## cubic OsAl (Pm-3m), I at a vacancy trap on the Al sublattice, I coordination: 8 Os + 6 Al
r²SCAN results
nearest I–Os separation: 2.60 Å
nearest I–Al separation: 3.10 Å
off-centre distance of iodine from the closest ideal aluminum site (vacated): 0.00 Å